Computed values

1. gaseous [Li(OMe)]2: PBE0-D3(BJ) Li-O distance (centre to ligand) 1.769 Å, intrinsic atomic orbital charge on the central Li 0.88 e, Bader charge on the central Li 0.90 e, distance between the two central atoms 2.229 Å
2. gaseous Li(OtBu): PBE0-D3(BJ) Li-O distance (centre to ligand) 1.584 Å, intrinsic atomic orbital charge on the central Li 0.93 e, Bader charge on the central Li 0.91 e
3. gaseous Li(OAc), name: (acetato)lithium: ωB97X-D3(BJ) Li-O distance (center to ligand) 1.845 Å, O-Li-O angle 74 degrees
4. gaseous Li(OH)⁻, doublet, anion of: hydroxolithium: ωB97X-D3(BJ) (remark: more diffuse functions might bind the anion more) Li-O distance 1.636 Å